{"formula": "Rh₃Bi₂S₂", "sg": "R3̄m, No. 166", "xc": "WC", "density of states within about 0.4 eV of the Fermi energy [states/eV per atom]": 0.520}
{"formula": "samarium orthoferrite", "sg": "Pnma, No. 62", "xc": "GGA-PBEsol", "remark": "doubtful: the cells may differ in a second way, such as a distortion that only some of them made, so their differences needn't come from the stated change", "magnetic moment [μB/atom]": 1.65, "measured": "saturation moment per atom 0.0082 μB (orthoferrite, in a saturating field, weak ferromagnetic moment of canted antiferromagnet)"}
{"formula": "BaSnCuSe₃(010)", "sg": "P2₁/m, No. 11", "case": "8.3 Å thick", "xc": "HSE06 hybrid DFT", "calculated lowest direct band-gap energy E_dir [eV]": 1.233}
{"formula": "GaAl2PSb2", "sg": "Imm2", "xc": "GGA-PBEsol", "calculated lowest direct band-gap energy E_dir [eV]": 0.515}